Computed values

With r²SCAN, we obtain for the Ba2V2O7(0 2 1) surface (C2/m) a specific surface energy of 0.46 J/m2.